HISS predicts that an O vacancy in amorphous InGaZnO4 of low density (5.24 g/cm³) (168-atom sample no. 6, Fermi level at the conduction band minimum, against ½O2) (remark: a learned potential made the glass; not checked against measurements; corrected for the glass's own relaxation) has an E_f at the most stable site (q = +2) of 3.45 eV.